Computed values

Ti4AlGeN2 (P-6m2) | PBEsol | density of states within about 0.2 eV of the Fermi level 0.442 states/eV per atom | shear modulus (Hill average) 113.5 GPa | Young's modulus (Hill average) 279.7 GPa | elastic constant C11 304.2 GPa | elastic constant C12 98.06 GPa | elastic constant C13 112.5 GPa
Au$_{2}$AgSn (P4/mmm, No. 123) | OFR2 | density of states within about 0.2 eV of the Fermi level 0.277 states/eV per atom | mean Fermi velocity 10.12 10⁵ m/s
Ta$_{2}$Ru$_{3}$ (I4/mmm, No. 139) | HSE06 | density of states within about 0.2 eV of the Fermi level 0.454 states/eV per atom
TaWGeSi$_{3}$ (P4mm, No. 99), (100)-plane biaxial strain: -0.8% | AM05 | density of states within about 0.2 eV of the Fermi level 0.229 states/eV per atom
MgRuPtAl (F-43m) | PBEsol | density of states within about 0.2 eV of the Fermi level 0.323 states/eV per atom | mean Fermi velocity 7.609 10⁵ m/s | shear modulus (Hill average) 101.1 GPa | Young's modulus (Hill average) 255.2 GPa | elastic constant C11 298.4 GPa | elastic constant C12 119.2 GPa
Mg$_{2}$RhAl$_{3}$ (R$\bar{3}$m, No. 166) | vdW-DF3-opt2 | density of states within about 0.2 eV of the Fermi level 0.331 states/eV per atom
ZrNbSn (I4/mmm, No. 139), (110)-plane biaxial strain: +2% | MS0 | density of states within about 0.2 eV of the Fermi level 0.556 states/eV per atom | energy relative to the unstrained cell 15.58 meV/atom | mean in-plane stress, positive in tension 5.977 GPa
MgPd$_{5}$ (Cmmm, No. 65), (001)-plane biaxial strain: +1.2% | AM05 | density of states within about 0.2 eV of the Fermi level 1.035 states/eV per atom | energy relative to the unstrained cell 2.226 meV/atom | mean in-plane stress, positive in tension 1.691 GPa
La$_{2}$PdIrIn$_{4}$ (Amm2, No. 38) | r2SCAN+SOC | density of states within about 0.2 eV of the Fermi level 0.625 states/eV per atom
HfPt$_{3}$ (Pm$\bar{3}$m, No. 221), keeping the VPt$_{3}$ lattice | rSCAN | density of states within about 0.2 eV of the Fermi level 0.083 states/eV per atom
Hf4NiGe (I422) | HSE06 (remark: doubtful: the average over energy may be far from the value at the Fermi level itself, and can even change the other way) | density of states within about 0.2 eV of the Fermi level 0.826 states/eV per atom
Mn$_{2}$PtSn (F$\bar{4}$3m, No. 216) | r²SCAN (remark: not the ground state) | density of states within about 0.2 eV of the Fermi level 1.042 states/eV per atom | mean Fermi velocity 2.326 10⁵ m/s | spin polarisation near the Fermi level -71.44 % | largest spin moment on one atom 4.167 μB
Zr3Pt2LiZn3 (P-62m) | OFR2 | density of states within about 0.2 eV of the Fermi level 0.559 states/eV per atom
CoS (P63/mmc), on the lattice of TaS | HSE06 | density of states within about 0.2 eV of the Fermi level 0.334 states/eV per atom | spin polarisation near the Fermi level 100 % | largest spin moment on one atom 1.441 μB
Ta$_{2}$WTi$_{2}$ (I4mm, No. 107) | r2SCAN+SOC | density of states within about 0.2 eV of the Fermi level 1.614 states/eV per atom
InCdVBr6 (P312), on the lattice of InMnVBr6 | LDA | density of states within about 0.2 eV of the Fermi level 0.574 states/eV per atom | spin polarisation near the Fermi level 92.92 % | largest spin moment on one atom 2.309 μB
MgLaRhGe$_{2}$ (I$\bar{4}$m2, No. 119) | LDA | density of states within about 0.2 eV of the Fermi level 0.427 states/eV per atom
SrRuNiO$_{6}$ (P312, No. 149) | SCAN+rVV10 | density of states within about 0.2 eV of the Fermi level 0.415 states/eV per atom | spin polarisation near the Fermi level 100 % | largest spin moment on one atom 1.345 μB
TiAl$_{4}$ (I4/m, No. 87) | HISS+SOC | density of states within about 0.2 eV of the Fermi level 0.381 states/eV per atom
RuB (P$\bar{6}$m2, No. 187) | optB88-vdW | density of states within about 0.2 eV of the Fermi level 0.281 states/eV per atom | mean Fermi velocity 6.582 10⁵ m/s
WTaNb$_{2}$C$_{2}$ (P3m1, No. 156) | r2SCAN+rVV10 | density of states within about 0.2 eV of the Fermi level 0.336 states/eV per atom
L21 FeCo$_{2}$Sn | PBEsol | density of states within about 0.2 eV of the Fermi level 1.325 states/eV per atom | mean Fermi velocity 1.902 10⁵ m/s | spin polarisation near the Fermi level -72.89 % | shear modulus (Hill average) 54.08 GPa | Young's modulus (Hill average) 147.4 GPa | elastic constant C11 214.8 GPa
Ta$_{5}$Mn (P4/mmm, No. 123) | r2SCAN+rVV10 | density of states within about 0.2 eV of the Fermi level 0.816 states/eV per atom
W5Al (P4/mmm), on the lattice of Cr5Al | LAK | density of states within about 0.2 eV of the Fermi level 0.739 states/eV per atom